Task: estimate the PBEsol result for randomly placed Al atoms on Ru sites in RuAl [Pm-3m] (2.8 per 100 lattice sites, or 6% of the Ru sites).
Answer: minimum Ru–Ru nearest-neighbor distance 2.90 Å, minimum Ru–Al nearest-neighbor distance 2.46 Å and minimum Al–Al nearest-neighbor distance 2.60 Å